Computed values

rev-vdW-DF2 predicts that PtPdK$_{2}$RbCsTe$_{4}$ [P1] (remark: doubtful: it includes the strain energy of another functional's geometry) has an energy of mixing from CsRbK2Pt2Te4 and CsRbK2Pd2Te4 in the C2 structure of 1.340 meV/atom.